First-principles data

According to LAK on r²SCAN geometries, an O atom (bonded to 2 Ga and 1 Zn; to 2 In, 1 Ga and 1 Zn without the defect; 1.83 Å from the defect) at an O vacancy holding one H (charge -1; as H on metal; the missing O was bonded to 1 In, 1 Ga and 2 Zn; nearest metals Zn at 1.6 Å, Zn at 1.9 Å, Ga at 2.2 Å, In at 2.6 Å and Ga at 3.0 Å) in amorphous InGaZnO<sub>4</sub> quenched at 3 K/ps (remark: such values missed their lab check; a learned potential made the glass; metals trap two of the electrons, and in HSE06 such forms are almost never as stable as charge +1; the sign means little, as η is near 1) has a quadrupole coupling C_Q of ¹⁷O of 2.83 MHz.